[r²SCAN+rVV10] antipolar orthorhombic (Pbca) HfO2 co-doped with 3.12 cat.% Mg and 3.12 cat.% W, 0 GPa, Hf30MgWO64 quasirandom supercell, single configuration: effective coordination number of Mg = 6.4, mean bond length of Mg = 2.166 Å, effective coordination number of Hf = 6.8, mean bond length of Hf = 2.130 Å, effective coordination number of W = 6.6, mean bond length of W = 1.982 Å
[r²SCAN+rVV10] tetragonal polymorph of Hf0.5Zr0.5O2 (P42/nmc) with 3.12% of its cation sites taken by Mg and 6.25% by Ta, 0 GPa, Zr15Hf14Ta2MgO64 quasirandom supercell, single configuration (remark: the tetragonal cell is distorted, and is tetragonal only on average): effective coordination number of Mg = 5.1, mean bond length of Mg = 2.093 Å, effective coordination number of O = 3.2, mean bond length of O = 2.128 Å